DFT results

BEEF-vdW run on CoTi2Se4 (C2/m) (remark: doubtful) finished: ΔHf = -0.9 eV per atom
DFT (r2SCAN) run on Lu2BiO2 (I4/mmm), at 8 GPa finished: volume per atom = 18 Å³ per atom
DFT (r2SCAN) run on Ir1 Li1 Nb1 Tl1 (F4̄3m) finished: K0 = 163 GPa
PBEsol+DMFT run on Bi2 Fe1 O9 Sr3 (P3̄m1) finished: highest long-lived on-site d-electron moment in the paramagnetic (PM) phase = 4.432 Bohr magnetons, largest instantaneous d-electron local moment = 4.500 Bohr magnetons
vdW-DF2 run on Cd1 Ga1 Mg1 Ti1 (Pmmm), -1.5% isotropic strain within the (010) plane finished: reflectance at 589 nm = 51.87 %, refractive index at 589 nm = 3.872, extinction coefficient κ (λ = 589 nm) = 2.906, refractive index at 193 nm = 0.401, extinction coefficient κ (λ = 193 nm) = 2.159
SevenNet-l3i5 (machine-learned potential) run on ZrV2NiSi2 (R-3m) (remark: doubtful: it relaxed to a cell whose proportions differ from the given one's by over 8%) finished: min. optical phonon freq. at Γ (imag. as negative) = 121.9 1/cm
hybrid DFT (HSE06) run on Ba1 Cd1 La1 Sr1 Te4 (Imma), Imma ordered phase, 100% dissimilar pairs finished: computed band gap = 0.0 eV
optPBE-vdW run on Ga2 Mg1 Pt4 Ti1 (Amm2) finished: computed band gap = 0.0 eV
DFT (PBEsol) run on Cu3 In5 Ni2 (P3m1) finished: density of electronic states g(E) within roughly 0.2 eV on either side of the Fermi level = 0.521 states/eV per atom
DFT (PBEsol) run on Au5 Ta1 (Cmmm) finished: density of electronic states g(E) within roughly 0.2 eV on either side of the Fermi level = 0.725 states/eV per atom, modulus of rigidity (Hill average) = 35.03 GPa, modulus of elasticity (Hill average) = 98.85 GPa, polycrystalline Poisson's ratio ν (Hill average) = 0.411, polycrystalline longitudinal elastic wave velocity vl = 3.504 km/s, vt (polycrystal) = 1.363 km/s
hybrid DFT (HSE06) run on C₁₀H₁₀FeN₄O₁₀ (P1̄), under an applied pressure of 1.5 GPa finished: largest local spin magnetic moment μ_spin = 3.598 Bohr magnetons
DFT (r2SCAN) run on Ag1 Cu1 Ge1 Te4 Zn1 (I4̄), +1% isotropic strain within the (001) plane finished: volume per atom = 29 Å³ per atom
DFT (r2SCAN) run on As1 Au3 Se3 (R3c) finished: average electron effective mass = 0.28 m0
MS1 run on Al5 Co2 Ir1 Ni2 (Amm2) finished: density of electronic states g(E) within roughly 0.2 eV on either side of the Fermi level = 0.468 states/eV per atom
LDA+SOC run on Cu6 Ti2 W1 (P6/mmm) finished: density of electronic states g(E) within roughly 0.2 eV on either side of the Fermi level = 0.372 states/eV per atom
HSE06+D3(BJ) run on C4H6I2N2Zn (Cmcm), at 4 GPa finished: computed band gap = 4.5 eV
DFT (PBEsol) run on Ag2 Co1 Cs2 Mg1 S4 (C222) finished: onset energy of strong light absorption (abs. coeff. 10/μm) = 2.600 eV, reflectance at 589 nm = 21.31 %, refractive index at 589 nm = 2.700, extinction coefficient κ (λ = 589 nm) = 0.183, refractive index at 193 nm = 1.752, extinction coefficient κ (λ = 193 nm) = 1.471
DFT (PBEsol) run on Ba7 Li2 O40 P12 Sn2 (P1̄) finished: average electron effective mass = 2.27 m0
hybrid DFT (HSE06) run on Au1 Mg1 Sb1 (F4̄3m), ε_biax = +2% in the (001) plane, all other strains zero finished: density of electronic states g(E) within roughly 0.2 eV on either side of the Fermi level = 0.111 states/eV per atom, elastic strain energy = 8.913 meV/atom, ⟨σ∥⟩ (tension positive) = 3.044 GPa
RPA@r2SCAN run on Ni2Cu2InBi (P-6m2) finished: ΔHf = 0.0 eV per atom
TM run on O1 Sb1 Te1 (I4/mmm) finished: density of electronic states g(E) within roughly 0.2 eV on either side of the Fermi level = 0.167 states/eV per atom
HSE06+D3(BJ) run on Nb1 S5 Te3 W3 (P3m1), ε_biax = +3% in the (0001) plane, all other strains zero finished: computed band gap = 0.0 eV
DFT (PBEsol) run on C₁₂H₃₀I₄N₂ (C2/m) finished: min. optical phonon freq. at Γ (imag. as negative) = 27.22 1/cm, average high-frequency dielectric constant = 3.397, long-wavelength index of refraction (isotropic average) = 1.843
DFT (PBEsol) run on B1 cadmium(II) sulfide, -3% isotropic strain within the (110) plane finished: elastic strain energy = 16.39 meV/atom, ⟨σ∥⟩ (tension positive) = -4.487 GPa
rVV10 run on C₄H₁₂Cl₆O₄Ta₂ (P1̄) finished: ΔHf = -1.0 eV per atom
MS0 run on Al1 Co4 Ta3 (P4/mmm) finished: density of electronic states g(E) within roughly 0.2 eV on either side of the Fermi level = 0.422 states/eV per atom
DFT (r2SCAN) run on Au1 Ta4 (Fmmm) finished: maximum distance from Au to its first-shell neighbors = 3.446 Å
DFT (r2SCAN) run on calcium dihydride (CaH₂) (P4₂/mnm) finished: computed minimum direct energy gap = 3.299 eV
MACE-MPA-0 (machine-learned potential) run on LaRhSi2 (Cmcm) finished: min. optical phonon freq. at Γ (imag. as negative) = 54.44 1/cm
PET-OMat-S (machine-learned potential) run on Co1 Ni12 Pt3 (P4/mmm) (remark: without LO-TO splitting) finished: maximum zone-center phonon frequency (no LO-TO splitting) = 267 1/cm
DFT (PBEsol) run on sulvanite-type copper vanadium selenide, starting from the P4̄3m structure finished: ΔHf = -0.5 eV per atom
PET-OMat-S (machine-learned potential) run on Ce1 Ga1 (Cmcm), -2% isotropic strain within the (001) plane finished: elastic strain energy = 6.300 meV/atom, ⟨σ∥⟩ (tension positive) = -1.981 GPa